Calculated properties

Q: What does HSE06 hybrid DFT give for the As$_{\mathrm{In}}$ defect in ZB indium(III) phosphide (charge +1, spin 1/2, about Td symmetry, nucleus: P with 4 In at 2.56 to 2.57 Å, 4.23 Å from the atom with the most spin, mean of 12 alike)?
A: The atomic spin population (Voronoi partitioning) is 0.011 electrons, the spin-up minus spin-down s occupation in the atom's PAW sphere is 0.001 electrons and the p-orbital spin population in the atom's PAW sphere is 0.005 electrons.

Q: What does ωB97X-D3(BJ) give for the reactant complex of the gas-phase protolysis Ta(OH)3Cl2 + H2O → Ta(OH)4Cl + HCl (singlet)?
A: The Ta–Cl separation for the bond that undergoes scission in the reaction is 2.42 Å, the Ta-Cl Mayer bond order (bond broken by the reaction) is 0.91, the H–O separation for the bond that undergoes scission in the reaction is 0.97 Å, the H-O Mayer bond order (bond broken by the reaction) is 0.94, the r(Ta–O) for the bond made in the reaction is 2.33 Å and the bond order (Mayer) of the Ta–O bond formed on going from reactants to products is 0.36.